{"compound": "pristine NiSi(010) in the Pnma setting with b as the smallest lattice parameter", "system": "surface Ni atom (bonded to H and 4 Si, and to Al of the adsorbate; 0.1 Å above the adsorbate-free surface's top heavy atom) beside reacted AlHMe2 (split into CH4Al (on Ni and Si) and CH3 (on Si)), coverage 0.89 per nm²", "method": "PBEsol ΔSCF on r2SCAN+rVV10 geometries", "remark": "its lab check passed, but had no case like this; the thin slab distorts; the surface is metastable, as it has a lower form; other products may be lower", "Ni 2p3/2 BE shift from the substrate signal [eV]": -0.25}